Computed values

Formula; System; Method; Remark; Result
Li-Zr co-doped wurtzite GaN with 8.33% Li and 16.7% Zr on the cation sites; stress-free, one quasi-random Ga36Zr8Li4N48 cell; r2SCAN+rVV10; not checked against measurements; "ε_11^S (static, ⊥ c) 11.00; static relative permittivity ε_r along c at constant strain 13.45"
wurtzite ZnO doped with 50% Ca on the cation sites; stress-free, one quasi-random Zn24Ca24O48 cell; PBEsol; not checked against measurements; "ε_11^S (static, ⊥ c) 9.17; static relative permittivity ε_r along c at constant strain 15.05"
wurtzite GaN with Ca on 25% of the cation sites and Nb on 12.5% of the cation sites; stress-free, one quasi-random Ga30Ca12Nb6N48 cell; HSE06; not checked against measurements; "ε_11^S (static, ⊥ c) 11.83; static relative permittivity ε_r along c at constant strain 14.24"
wurtzite GaN doped with 4.17% Fe on the cation sites; stress-free, one quasi-random Ga46Fe2N48 cell; LDA; not checked against measurements; "ε_11^S (static, ⊥ c) 10.15; static relative permittivity ε_r along c at constant strain 11.19"
wurtzite Al0.67Sc0.33N with Ca on 8.33% of the cation sites and Ti on 8.33% of the cation sites; stress-free, one quasi-random Al24Sc16Ti4Ca4N48 cell; LDA; -; "ε_11^S (static, ⊥ c) 11.05; static relative permittivity ε_r along c at constant strain 19.00"
wurtzite ZnS doped with 25% Ca on the cation sites; stress-free, one quasi-random Zn36Ca12S48 cell; PBEsol; not checked against measurements; "ε_11^S (static, ⊥ c) 9.55; static relative permittivity ε_r along c at constant strain 11.01; optical dielectric constant normal to the c-axis 5.59; optical dielectric constant along the c-axis 5.72"
wurtzite ZnO doped with Al (4.17% of cation sites), charge-compensated by cation vacancies (2.08% of cation sites); stress-free, one quasi-random Zn45Al2O48 cell; PBEsol; "not checked against measurements; the gap is narrow, which makes responses unsure"; "ε_11^S (static, ⊥ c) 9.84; static relative permittivity ε_r along c at constant strain 10.60"
Zn-Hf co-doped wurtzite GaN with 8.33% Zn and 8.33% Hf on the cation sites; (0001) film at +2% biaxial strain, one quasi-random Ga40Zn4Hf4N48 cell; LDA; not checked against measurements; "ε_11^S (static, ⊥ c) 10.97; static relative permittivity ε_r along c at constant strain 13.70"
wurtzite ZnO doped with 8.33% Cd on the cation sites; (0001) film at +1% biaxial strain, one quasi-random Zn44Cd4O48 cell; LDA; not checked against measurements; "ε_11^S (static, ⊥ c) 10.07; static relative permittivity ε_r along c at constant strain 10.84"
wurtzite Zn₀.₆₇Mg₀.₃₃O doped with Ge (4.17% of cation sites), charge-compensated by cation vacancies (4.17% of cation sites); stress-free, one quasi-random Zn28Mg16Ge2O48 cell; r2SCAN; not checked against measurements; "ε_11^S (static, ⊥ c) 7.54; static relative permittivity ε_r along c at constant strain 8.85"